[HSE06] K2CoF2Br2 (space group C2/m), ε_biax = +1% in the (001) plane (remark: doubtful: two programs disagree under PBEsol): calculated bandgap = 4.70 eV
[PBEsol] WAlSe4 (space group Cmmm): formation enthalpy = -0.30 eV atom⁻¹
[LDA] SrPb2Bi (space group P4/mmm), ε_biax = -0.8% in the (110) plane: V/N = 29.2 Å^3/atom
[r2SCAN] Ti2CrN (space group P-3m1), on the lattice of Hf2CrN: mean density of states in a window of roughly ±0.4 eV centred on E_F = 0.881 states/eV per atom, frequency of the highest optical mode at Γ in the computed cell = 481.1 1/cm, largest local spin magnetic moment μ_spin = 3.879 μ_B
[HSE06] Ca4H7F (space group P-43m) (remark: doubtful: it includes the strain energy of another functional's geometry): enthalpy of mixing ΔH_mix from the Fm-3m end members CaF2 and CaH2 = 0.347 meV per atom
[r2SCAN] ZrFe4Au (space group F-43m), ε_biax = -1.5% in the (001) plane (remark: without LO-TO splitting): highest phonon wavenumber at q = 0 (without LO–TO splitting) = 367 1/cm
[PBEsol] AuPdCuSn (space group I-4m2): intrinsic resistivity at 300 K = 17.4 micro-ohm cm
[SCAN0] Sr2ScNbO6 (space group C2/m), +2.4% shear strain between [001] and [010]: calculated lowest direct bandgap = 5.676 eV
[WC] SrAg2Y (space group Fm-3m): formation enthalpy = -0.25 eV atom⁻¹
[HSE06] BaCaSnBi (space group Pmmm) (remark: without LO-TO splitting): highest phonon wavenumber at q = 0 (without LO–TO splitting) = 138 1/cm
[PBEsol] InGa3Al2N6 (space group Pmm2): V/N = 11.7 Å^3/atom
[r2SCAN] ordered ZnSe0.5Te0.5 (space group P3m1): formation enthalpy = -0.67 eV atom⁻¹
[r2SCAN] MgCdZn4Se2Te4 (space group C222), +2.4% shear, axes [100] and [010]: static dielectric constant ε_0 = 10.0
[SevenNet-0 (machine-learned potential)] V2MnFe (space group Fm-3m): formation enthalpy = -0.23 eV atom⁻¹
[N12] Ba2PtAu (space group Amm2), at a pressure of 6 GPa: mean density of states in a window of roughly ±0.2 eV centred on E_F = 0.539 states/eV per atom, average electron speed at the Fermi level = 5.377 10⁵ m/s
[PBEsol] AlIn3P4 (space group P-43m), -2% uniaxial strain along [111] (remark: doubtful): static dielectric constant ε_0 = 12.9
[PBEsol] ScZrRuCo (space group P4mm): incompressibility = 159 GPa
[SCAN] ordered Mg0.25Cd0.75Se0.25Te0.75 (space group Pmm2): orientationally averaged effective hole mass (harmonic average) = 0.262 mₑ
[r2SCAN] Sr5CaAg4Hg2 (space group C2/m): mean density of states in a window of roughly ±0.4 eV centred on E_F = 0.714 states/eV per atom
[M11] ordered Ga0.25Al0.75As0.5P0.25Sb0.25 (space group Pm), ε_biax = +1% in the (001) plane: calculated bandgap = 4.96 eV
[r2SCAN] chalcopyrite AgAlSe2 (space group I-42d) (remark: without LO-TO splitting): highest phonon wavenumber at q = 0 (without LO–TO splitting) = 360 1/cm
[PBEsol] Hf2CN4 (space group P-3m1): frequency of the lowest Γ-point optical mode (negative values denote imaginary frequencies) = 113.7 1/cm, ⟨ε_∞⟩ = 6.582, isotropically averaged refractive index n(λ → ∞) = 2.565, Δn (n_e − n_o) = 0.379
[HSE06] LaZr3 (space group P-6m2): mean density of states in a window of roughly ±0.2 eV centred on E_F = 0.831 states/eV per atom, average electron speed at the Fermi level = 3.208 10⁵ m/s, polycrystalline shear modulus in the Voigt-Reuss-Hill approximation = 33.72 GPa, modulus of elasticity (Hill average) = 86.77 GPa, stiffness matrix element C11 = 126.6 GPa, stiffness matrix element C12 = 41.49 GPa
[HSE12s] ordered ScSb0.2P0.8 (space group Immm), with the lattice vectors of Y5SbP4: calculated bandgap = 0.00 eV